crystal, space group, system, method, result, lab value
intermetallic CoGa, R-3, -, DFT-r2SCAN, shear modulus 84 GPa; Young's modulus 217 GPa, -
Ba8Be24O31, P-6, -, TASK, computed band gap 2.6 eV, -
Dy4MgScAlZrO12, P-1, -, r2SCAN+rVV10, density 7.40 g/cm³, -
cesium chromium telluride (Cs2CrTe2), Ibam, -, DFT-HSE06, computed band gap 0.6 eV, -
silver mercury oxide (Ag2HgO2), P21/c, (302) face, r2SCAN+rVV10, ionization energy 5.9 eV, -
Bi2ZrO4F2, Aea2, -, DFT-HSE06, computed least direct gap 4.13 eV; density 7.20 g/cm³; energy above competing phases 100 meV/atom, -
nickel cobalt iridium sulfide (Ni2CoIr3S8), R-3m, -, DFT-r2SCAN, largest atomic moment 0.88 μB; magnetisation 0.00 T; size of the spin polarisation at Fermi level 0.00 %; lead of parallel spins over the best other order -31 meV per magnetic atom, -
rock-salt PbTe, Fm-3m, -, r2SCAN+rVV10, density 8.13 g/cm³; cohesive energy 3.29 eV/atom, "density 8.164 g/cm³ (cubic, 298 K), cohesive energy 465 kJ/mol (heats of formation)"
lithium gallium nitride (LiGaN), P-3m1, -, DFT-r2SCAN, density 4.73 g/cm³; energy above competing phases 65 meV/atom; cohesive energy 3.62 eV/atom, -
Mg3H4O, R-3m, (01-15) face, r2SCAN+rVV10, surface energy 0.8 J/m2, -
titanium tin oxide (Ti2SnO6), Pbcn, (311) face, DFT-r2SCAN, surface energy 1.2 J/m2, -
K2SrHgSb2, Pmc21, -, HSE06 with spin-orbit coupling, band gap with spin-orbit coupling in HSE06 0.31 eV; spin splitting at the valence edge in HSE06 0.000 meV; Rashba coefficient of the valence edge in HSE06 0.02 eV Å; share of Rashba's pattern in the valence edge's spins in HSE06 0.00 %; spin splitting at the conduction edge in HSE06 1 meV; linear coefficient of the conduction edge's spin splitting in HSE06 0.26 eV Å, -